[BEEF-vdW] Cd4SSe2Te (space group R3m): E_f = -0.57 eV per atom
[MACE-MPA-0 (machine-learned potential)] Hf2CuGe (space group P4/mmm): stiffness matrix element C44 = 76.51 GPa, Poisson's ratio from the Hill-averaged bulk and shear moduli = 0.335, aggregate compressional wave velocity VP = 3.929 km/s, transverse acoustic velocity vT in polycrystalline form = 1.959 km/s, elastic-constant Debye temperature TD = 253.1 K